Calculated properties

Within PBEsol, Ga3 N7 Sc4 (Immm, no. 71) is found to have a v_t (polycrystal) of 4.541 km/s and a Debye temperature Θ_D from the average sound velocity of 688.6 K.

Within GFN1-xTB (tight binding), B5 N4 Sb1 (I4̄, no. 82) is found to have a v_t (polycrystal) of 5.803 km/s and a Debye temperature Θ_D from the average sound velocity of 960.8 K.

Within SevenNet-l3i5+D3(BJ) (machine-learned potential), RbTaOI2Br2 (C2) is found to have a v_t (polycrystal) of 1.366 km/s and a Debye temperature Θ_D from the average sound velocity of 144.3 K.

Within PBEsol, ordered KI₀.₂₅Cl₁.₇₅ (P1, no. 1) is found to have a v_t (polycrystal) of 1.474 km/s and a Debye temperature Θ_D from the average sound velocity of 152.3 K.

Within LDA, Al3 As1 P2 (I4̄m2, no. 119) is found to have a v_t (polycrystal) of 4.024 km/s and a Debye temperature Θ_D from the average sound velocity of 484.8 K.

Within PBEsol, In5 Ni2 Sn1 Sr2 (C2, no. 5) is found to have a v_t (polycrystal) of 1.824 km/s and a Debye temperature Θ_D from the average sound velocity of 211.8 K.

Within PBEsol, ordered Ge₀.₂₅Si₀.₇₅ (P2/m, no. 10) is found to have a v_t (polycrystal) of 4.334 km/s and a Debye temperature Θ_D from the average sound velocity of 520.5 K.

Hf2 N2 Se1 (Immm, no. 71) was studied in PBEsol, where its v_t (polycrystal) equals 2.641 km/s and its Debye temperature Θ_D from the average sound velocity equals 339.7 K.

Within PBEsol, ordered SrSe₀.₈Te₀.₂ (Immm, no. 71) is found to have a v_t (polycrystal) of 2.407 km/s and a Debye temperature Θ_D from the average sound velocity of 252.9 K.

Within HISS+SOC, Ba1 Bi2 Ca4 O2 (Pmm2, no. 25) is found to have a v_t (polycrystal) of 2.227 km/s and a Debye temperature Θ_D from the average sound velocity of 248.3 K.

Within PBEsol, SrGeV2O8 (C2/m) is found to have a v_t (polycrystal) of 3.091 km/s and a Debye temperature Θ_D from the average sound velocity of 426.8 K.

Mn2FeCoHfZrSi4 (P2) was studied in PET-OMat-S (machine-learned potential), where its v_t (polycrystal) equals 3.269 km/s and its Debye temperature Θ_D from the average sound velocity equals 450.7 K.

Within EAM (force field), Al8 Co3 Ni1 (Pm3̄m, no. 221) is found to have a v_t (polycrystal) of 3.155 km/s and a Debye temperature Θ_D from the average sound velocity of 428.8 K.

La1 Se8 Y3 (Cm, no. 8) was studied in HSE06, where its v_t (polycrystal) equals 2.103 km/s and its Debye temperature Θ_D from the average sound velocity equals 232.8 K.

Hf1 N1 O2 Y1 (I2₁2₁2₁, no. 24) was studied in PBEsol, where its v_t (polycrystal) equals 2.774 km/s and its Debye temperature Θ_D from the average sound velocity equals 397.1 K.

Ag2 Ba1 Hf1 S4 (I222, no. 23) was studied in r2SCAN, where its v_t (polycrystal) equals 1.586 km/s and its Debye temperature Θ_D from the average sound velocity equals 180.7 K.